compound	space group	case	method	remark	result
bare Ru(0001)	-	Cl atom (bonded to Ta) of intact adsorbed TaCl5, coverage 0.99 per nm²	r2SCAN on r2SCAN+rVV10 geometries	a charge-transfer final state, so the main line may lie higher	Bader charge of Cl (with the core hole, counting its charge) 0.02 e; adsorbate's gain of Bader electrons with the core hole (which overstates the charge transfer) 0.86
the aqueous cleavage of the Si-O bond of Si(CH=CH2)(OH)2-OSiH3 (a cluster model of a low-k film or a silane's monolayer) by water (helped by H3PO4)	-	3 further explicit waters, etchant at 1 mol/L, associative path	r2SCAN-D4/SMD//B3LYP-D4	this method missed its lab check	Gibbs energy of the reactant complex relative to the separated reactants (25 °C) 6.5 kJ/mol; Gibbs energy of the first transition state relative to the separated reactants (Si-O forms, 25 °C) 65.0 kJ/mol; Gibbs energy of the first intermediate relative to the separated reactants (adduct, 25 °C) 61.5 kJ/mol; Gibbs energy of the second intermediate relative to the separated reactants (adduct, 25 °C) 72.7 kJ/mol; Gibbs energy of the third transition state relative to the separated reactants (Si-O breaks and H transfer, 25 °C) 71.5 kJ/mol; Gibbs energy of the product complex relative to the separated reactants (25 °C) 29.6 kJ/mol
low-density a-InGaZnO4 (ρ = 5.53 g/cm³)	-	O atom (bonded to 3 In and 1 Zn; 2.51 Å from the defect) at interstitial H (charge -1; as H on metal; nearest metals In at 1.8 Å, In at 2.0 Å, In at 3.3 Å, Zn at 3.4 Å and Ga at 3.4 Å)	LAK on r2SCAN geometries	such values missed their lab check; a learned potential made the glass; usually not the lowest form at this charge	quadrupole coupling C_Q of ¹⁷O 3.22 MHz
substitutional defect (NO)_S in an unsupported 2H-MoS2 monolayer	-	-	rev-vdW-DF2	the same atoms are lower as another defect; a lower bound, as the guest's own compounds aren't counted; not checked against measurements	formation energy when neutral (Mo-rich, with N from N2 gas and O from O2 gas) -0.18 eV; formation energy when neutral (S-rich, with N from N2 gas and O from O2 gas) 1.15 eV
the gas-phase dissociative ionization e⁻ + In(SH) → In + SH⁺ + 2 e⁻	-	-	CCSD(T)//ωB97X-D3(BJ)	not checked against measurements	thermochemical threshold energy at 0 K 13.53 eV
TiSi2	Fddd, no. 70	(113) slab, outer planes as cut: Ti/Si/Si/Si at depths of 0.0/0.2/0.8/1.0 Å, axes: 4.8 × 8.3 × 8.5 Å	rev-vdW-DF2	not checked against measurements	surface energy 2.48 J/m²
amorphous In-Ga-Zn oxide (In:Ga:Zn = 5:1:6)	-	O atom (bonded to 4 Zn; 3.10 Å from the defect) at an O vacancy holding one H (charge +1; as H on metal; the missing O was bonded to 2 In and 2 Zn; nearest metals Zn at 1.9 Å, In at 2.0 Å, In at 2.2 Å, Zn at 2.4 Å and Zn at 3.0 Å)	r2SCAN	not checked against measurements; a learned potential made the glass; without the cell's charged background, about 0.2 eV higher per unit of positive charge; with the core hole its sign may differ	initial-state O 1s binding-energy shift (relative to its element's mean in the defect-free film) 0.08 eV; initial-state O 1s binding-energy shift (relative to the same atom without the defect) 0.09 eV
gas-phase reaction Al(dmap)(CH3)2 → Al(CH3N(CH3)CH2CH(CH2)O)(CH3) + CH4	-	dmap: 1-dimethylamino-2-propoxide	CCSD(T)//PBE0-D3(BJ)	the same calculation in ωB97M-V missed its lab check on main-group barriers	activation enthalpy at 298 K (one step) 281.8 kJ/mol
bare RuAl(110)	-	surface Ru atom (bonded to 6 Al and 4 Ru, and to Cl of the adsorbate; 0.1 Å above the adsorbate-free surface's top heavy atom; one of 3 alike) beside reacted GeCl4 (split into ClGe (on Ru) and 3 × Cl (on Al and Ru)), coverage 1.00 per nm²	r2SCAN ΔSCF on r2SCAN+rVV10 geometries	its lab check passed, but had no case like this; its calibration, in a metal, may not carry over; other products may be lower	core-level Ru 3d5/2 binding energy (from the Fermi level, calibrated to one measured line) 278.69 eV
HfO2 on SiO2 (both amorphous)	-	O vacancy (charge +2; 5.5 Å into the amorphous HfO2 from the interface; nearest its centre are O at 2.1 Å, Hf at 2.2 Å and Hf at 2.3 Å) in a stack	PBEsol on HSE06 geometries	atoms' shifts narrowly missed their lab check; one small model of the interface	initial-state O 1s binding-energy shift caused by the defect (one atom 2.1 Å from the defect's centre) 0.58 eV; initial-state Hf 4f binding-energy shift caused by the defect (one atom 2.2 Å from the defect's centre) 0.58 eV; initial-state Hf 4f binding-energy shift caused by the defect (one atom 2.3 Å from the defect's centre) 0.50 eV; initial-state O 1s binding-energy shift caused by the defect (one atom 2.4 Å from the defect's centre) 0.51 eV; initial-state Hf 4f binding-energy shift caused by the defect (one atom 2.5 Å from the defect's centre) 0.18 eV; initial-state O 1s binding-energy shift caused by the defect (one atom 2.5 Å from the defect's centre) 0.60 eV
anatase TiO2 with 1 Pb for Ti and 2 Ta for Ti in 8 formula units	-	lowest arrangement found, stress-free	r2SCAN+rVV10	this method missed its lab check; these methods wrongly put other TiO2 phases below rutile	energy relative to the rutile phase -106.6 meV per formula unit
gas-phase reaction In(OH)2 → In(OH) + OH	-	-	ωB97M(2)//PBE0-D3(BJ)	not checked against measurements	bond dissociation enthalpy at 298 K 174.6 kJ/mol
4H-SiC	P63mc	Fe on Si's site, on the 2b site with 4 C neighbours at a mean 1.89 Å	DD-RSH-CAM	this method missed its lab check on levels	emission width at 300 K (electron capture at charge 0) 0.36 eV
Al2O3 on Ga-terminated GaAs(001)	-	Al atom (bonded to 5 O at 1.81 to 1.93 Å; 3.4 Å into the amorphous Al2O3 from the interface) in a stack	HSE06	one small model of the interface	intrinsic-atomic-orbital (IAO) charge of Al (ground state) 1.32 e
ZnO (hexagonal, P63mc) with 2.78% In occupancy on the Zn site (1.2×10²¹ cm⁻³)	-	neutral dopants in a periodic supercell, undoped r2SCAN lattice parameters, without SOC	LAK on r2SCAN geometries	not checked against measurements	number of free electrons per dopant 1
glassy Zn2SiO4	-	reaction Si-O + HF → Si-F + H-O of one molecule with one Si-O bond, minimum encountered when sampling such bonds	PBE0-D3(BJ) on r2SCAN+rVV10 geometries	barely checked against measurements; a learned potential made the glass; probably about 0.2 eV too low, to judge by coupled cluster on molecules; the search is unsure in glasses with a metal; the molecule may have easier ways to react; a higher saddle may lie on the way	transition-state energy (relative to the free gas and the empty glass) -0.45 eV